Calculated properties

r2SCAN run on Au3AgSr4 (Pmm2) finished: mean Bader atomic volume of strontium = 21.6 Å^3, mean Bader atomic volume of silver = 36.8 Å^3, mean Bader atomic volume of gold = 38.8 Å^3
r2SCAN+rVV10 run on LuKRb2Cl6 (Fm-3m) finished: ΔE_hull = 48 meV atom⁻¹, cohesive energy E_c = 3.95 eV atom⁻¹, crystal density = 3.06 g cm⁻³
r2SCAN run on Ti2Se3 (P-31c) finished: N_3d(E_F) of Ti in states/(eV·Ti atom) = 0.70, N_4p(E_F) of Se in states/(eV·Se atom) = 0.048
r2SCAN run on InIrBa5 (C2/c) finished: DOS at E_F with SOC = 0.75 per eV per atom